Computed values

According to PBEsol, the (001) facet of fcc La (Fm-3m) (10.3 Å film) has a surface energy of 0.86 J/m2.

At the LDA level, the (100) facet of BaBiO₂Cl (Cmcm) (11.6 Å film) shows a surface energy of 1.02 J/m2.

According to PBE, the (010) facet of intermetallic Ni₂AuAg (C2/m) (6.9 Å film) has a surface energy of 1.17 J/m2.

At the PBE+D3(BJ) level, the (11-20) facet of bismuth antimonide (BiSb) (R3m) (4.4 Å film) (remark: doubtful: it includes the strain energy of another functional's geometry) shows a surface energy of 0.46 J/m2.

At the r2SCAN level, the (001) facet of stishovite (SiO₂) (4.0 Å film) shows a surface energy of 3.26 J/m2. In the lab, SiO2 (phase not stated) shows a mean surface energy of 0.307 J/m² (silica).

At the SevenNet-0 (machine-learned potential) level, the (010) facet of chromium palladium cobalt oxide (CrPd₃Co₂O₆) (C2/m) (4.3 Å film) shows a surface energy of 0.74 J/m2.

According to LDA, the (11-20) facet of intermetallic CoPt (R-3m) (5.3 Å film) has a surface energy of 2.57 J/m2.

At the PBEsol level, the (0001) facet of titanium germanide (TiGe) (P6₃/mmc) (10.1 Å film) (remark: doubtful: it includes the strain energy of another functional's geometry) shows a surface energy of 1.38 J/m2.

According to r2SCAN, the (110) facet of iron cobalt boride (Fe₃CoB₂) (Fmm2) (7.0 Å film) (remark: doubtful: it includes the strain energy of another functional's geometry) has a surface energy of 2.59 J/m2.

At the PBE level, the (11-20) surface of w-BN (P63mc) (11.5 Å film) shows a surface energy of 2.18 J/m2.

At the r2SCAN level, the (100) facet of orthorhombic perovskite SrZrO₃ (Pnma) (8.7 Å film) shows a surface energy of 1.34 J/m2.

According to MEAM (force field), the (10-11) surface of MgAl4 (R-3m) (5.0 Å film) has a surface energy of 0.82 J/m2.

According to PBE+D3(BJ), the (11-20) facet of GaAl₃PAs₃ (R3m) (10.0 Å film) (remark: doubtful: it includes the strain energy of another functional's geometry) has a surface energy of 0.99 J/m2.

According to PBE, the (11-20) facet of intermetallic Ni₃Cu₃Al₂ (R-3m) (10.2 Å film) has a surface energy of 1.63 J/m2.

According to PET-OMAD-S+D3(BJ) (machine-learned potential), the (11-20) surface of MgZn3S2Te2 (P3m1) (6.3 Å film) has a surface energy of 0.61 J/m2.

At the PET-OMat-S (machine-learned potential) level, the (001) facet of orthorhombic Mo₂C (10.4 Å film) shows a surface energy of 2.92 J/m2.

At the PBEsol level, the (110) surface of ZrSiO4 (I41/amd) (7.0 Å film) (remark: doubtful: it includes the strain energy of another functional's geometry) shows a surface energy of 1.42 J/m2.

According to PBE, the (100) surface of NaYZnN2 (I4mm) (5.3 Å film) has a surface energy of 1.30 J/m2.

At the SevenNet-l3i5 (machine-learned potential) level, the (100) facet of tungsten molybdenum nitride (WMoN) (I-4m2) (4.2 Å film) shows a surface energy of 1.55 J/m2.

At the MS2 level, the (010) facet of lead tin selenide (Pb₅SnSe₆) (C2/m) (6.4 Å film) (remark: doubtful: it includes the strain energy of another functional's geometry) shows a surface energy of 0.53 J/m2.

At the vdW-DF level, the (11-20) surface of SiC (P-6m2) (10.8 Å film) (remark: doubtful: it includes the strain energy of another functional's geometry) shows a surface energy of 1.86 J/m2. In the lab, SiC (hexagonal, P63mc) shows a mean surface energy of 3 J/m².

At the vdW-DF-cx level, the (100) facet of silver silicide (AgSi₄) (Fmmm) (7.4 Å film) (remark: doubtful: it includes the strain energy of another functional's geometry) shows a surface energy of 0.59 J/m2.

According to r2SCAN, the (100) surface of YTiGe (P4/nmm) (8.0 Å film) (remark: doubtful: it includes the strain energy of another functional's geometry) has a surface energy of 1.68 J/m2.

According to r2SCAN, the (100) facet of ZrSiSe (P4/nmm) (5.4 Å film) has a surface energy of 1.77 J/m2.

At the MACE-MPA-0 (machine-learned potential) level, the (10-10) surface of NiAs-type VP (P63/mmc) (10.7 Å film) shows a surface energy of 1.65 J/m2.

According to SevenNet-0 (machine-learned potential), the (010) facet of ordered Sn₀.₅Si₀.₅O₂ (P2₁2₁2) (7.4 Å film) has a surface energy of 0.79 J/m2.

According to r2SCAN, the (110) facet of fluorite-type LaH₂ (9.9 Å film) (remark: doubtful: it includes the strain energy of another functional's geometry) has a surface energy of 0.94 J/m2.

According to MACE-MPA-0 (machine-learned potential), the (10-10) facet of wurtzite ZnSe (3.5 Å film) has a surface energy of 0.21 J/m2. As measured, ZnSe (F-43m) has a surface energy of 0.6 J/m² ((110) face, fracture energy, fracture experiments).

At the r2SCAN+rVV10 level, the (100) facet of ordered W₀.₈Mo₀.₂ (C2/m) (6.4 Å film) (remark: doubtful: it includes the strain energy of another functional's geometry) shows a surface energy of 4.24 J/m2.

According to r2SCAN, the (001) facet of baddeleyite (ZrO₂) (5.2 Å film) has a surface energy of 1.37 J/m2. Measurements on ZrO2 (monoclinic, P21/c) find a mean surface energy of 1.9 J/m² (surface enthalpy, derived from experimental data).

At the PET-OMat-S+D3(BJ) (machine-learned potential) level, the (010) facet of InAl₂AsSb₂ (Cm) (6.6 Å film) shows a surface energy of 0.71 J/m2.

At the SevenNet-0 (machine-learned potential) level, the (100) facet of platinum palladium silicide (PtPdSi₂) (Pmn2₁) (5.3 Å film) shows a surface energy of 0.85 J/m2.